Computed values

With r²SCAN, we obtain for IrMoScTa [F-43m, no. 216] (on the lattice of TiTaMoIr) a bulk modulus B0 of 256 GPa. Calculations on AgC2KN2 [R-3m, no. 166] with HSE06+BSE yield a lowest direct exciton binding energy of 1.888 eV, an E_opt (first bright exciton) of 3.147 eV and an index of refraction at 589 nm (excitons included) of 1.737. In the lab, AgC2KN2 (P-31c) shows a refractive index of 1.63 (at 589 nm, along c, 298 K). Calculations on Pd2Se6Te [P-31m, no. 162] with PBEsol (remark: doubtful) yield a density of electronic states g(E) within roughly 0.2 eV on either side of the Fermi level of 0.425 states/eV per atom. Calculations on C10H6Tl2F4N4 [C2/m, no. 12] with rVV10 yield a conduction-band effective mass of 2.15 m_0. With PBEsol, we obtain for CrN4Nb3 [R-3m, no. 166] (remark: doubtful) a net magnetization of 0.26 Bohr magnetons per atom. Calculations on Ge2Hg2OSe [P21/m, no. 11] with HSE06 yield a calculated Eg of 0.38 eV. Calculations on Ag2CdZn3Ga2S8 [P1] (at 6 GPa) with LDA yield a hole eff. mass (directional harmonic avg.) of 0.467 m_0. Calculations on wurtzite AsGa (-1.5% biaxial strain in the (11-20) plane) with PBEsol yield a calculated minimum direct band gap of 0.495 eV. When unstrained AsGa (F-43m) is measured, the band gap is 1.5 eV (0 K). Calculations on InTiZn [P63/mmc, no. 194] with r²SCAN yield a density of electronic states g(E) within roughly 0.2 eV on either side of the Fermi level of 0.496 states/eV per atom, a G_VRH of 61.87 GPa, an isotropic Young's modulus in the Voigt–Reuss–Hill (VRH) scheme of 155.2 GPa, a C11 of 188.7 GPa, a C12 of 89.47 GPa and a C13 of 52.20 GPa. Calculations on AlAuCu2 [P4/mmm, no. 123] with SOGGA yield a frequency of the lowest Γ-point optical mode (negative values denote imaginary frequencies) of 138.6 cm⁻¹. Calculations on Co3MoW2 [Pmm2, no. 25] (-2.4% biaxial strain in the (010) plane) with HSE06 yield a calculated Eg of 0.00 eV. Calculations on Al2NbTa2W3 [Pm, no. 6] with AM05 yield a density of electronic states g(E) within roughly 0.2 eV on either side of the Fermi level of 0.917 states/eV per atom. With HSE06, we obtain for Al5Ni4Ti [P4/mmm, no. 123] (+1% biaxial strain in the (001) plane) a calculated Eg of 0.00 eV. Calculations on Al6FeGe2 [P-62m, no. 189] with AM05 yield a heat of formation of -0.12 eV atom⁻¹. With evGW0@r2SCAN, we obtain for Cl6HgSi [R-3, no. 148] a calculated Eg of 3.49 eV. Calculations on HgSiS [P3m1] with rev-vdW-DF2 yield a calculated Eg of 0.55 eV. With PBEsol, we obtain for Au4HfHg [C2/m, no. 12] an avg. NN distance at the Hg site (10 neighbors) of 2.938 angstrom. Calculations on N3Nb2V [I4/mmm, no. 139] with LAK yield a calculated Eg of 0.00 eV. Calculations on PdSe2Ti6 [P-62m, no. 189] (on the lattice of Zr6PdSe2) with PBEsol yield a C33 of 90.58 GPa, a C44 of 30.50 GPa, a Poisson's ratio (Hill) of 0.224, a longitudinal sound velocity vl (polycrystalline) of 4.112 km/s, a transverse elastic wave velocity in the polycrystal of 2.454 km/s and a Debye temperature (elastic) of 300.5 K. Calculations on Ni7Pd [P-6m2, no. 187] with BEEF-vdW yield a net magnetization of 0.59 Bohr magnetons per atom. With MACE-MPA-0 (machine-learned potential), we obtain for Ca2EuSn4 [Immm, no. 71] a heat of formation of -0.55 eV atom⁻¹. Calculations on In2SnTi5 [I4/mmm, no. 139] with OFR2 yield a density of electronic states g(E) within roughly 0.2 eV on either side of the Fermi level of 1.011 states/eV per atom. With SCAN, we obtain for CuGe2MnSr [I-4m2, no. 119] a net magnetization of 0.77 Bohr magnetons per atom. Calculations on HgMnTe2 [P3m1, no. 156] with LDA (remark: not the ground state) yield a net magnetization of 1.18 Bohr magnetons per atom. With optB88-vdW, we obtain for Ag3Ni4W [I4/mmm, no. 139] (on the lattice of WPt4Ag3) a calculated Eg of 0.00 eV. Calculations on NpCo2Ge2 [I4/mmm] with r²SCAN (remark: doubtful: the cell isn't fully relaxed) yield a net magnetization of 0.91 Bohr magnetons per atom. Calculations on C3Sn2 [Imm2, no. 44] with rev-vdW-DF2 yield a cell volume per atom of 13.7 Å3/atom. Calculations on AlLaO6Ru2 [R3, no. 146] (on the lattice of LaScRu2O6) with PBEsol yield a density of electronic states g(E) within roughly 0.2 eV on either side of the Fermi level of 0.490 states/eV per atom, a DOS spin polarization near EF of -77.46 % and a largest atomic spin magnetic moment of 1.022 Bohr magnetons. With r²SCAN, we obtain for CoGeHf [Pnma, no. 62] (+4.5% biaxial strain in the (010) plane) a density of electronic states g(E) within roughly 0.4 eV on either side of the Fermi level of 0.691 states/eV per atom, a strain energy of 46.40 meV/atom and a mean biaxial stress (tension positive) of 10.39 GPa. Calculations on Ti2Fe2Co2AlGa [P-4m2] with MACE-MPA-0 (machine-learned potential) yield a frequency of the lowest Γ-point optical mode (negative values denote imaginary frequencies) of 174.6 cm⁻¹. With SCAN+rVV10, we obtain for BeHg3Te4 [I-42m, no. 121] a cell volume per atom of 30.4 Å3/atom. With HSE06, we obtain for As2BiCd4K4Sb [I4mm, no. 107] (-3.6% biaxial strain in the (110) plane) a cell volume per atom of 28.9 Å3/atom.